First-principles data

We ran r²SCAN+rVV10 on the reaction GeH4(g) → GeH3* + H* (dissociative adsorption) at neighbouring atoms of two dimers in one row (bare Ge and bare Ge) on clean (001) surface of silicon with 2×1 periodicity (periodic surface cell, 2.36 nm²) (remark: a state with two lone dangling bonds may have a lower, spin-polarized form) and found that its zero-point correction to the reaction energy (from the separated reactants to the product) is 0.04 eV.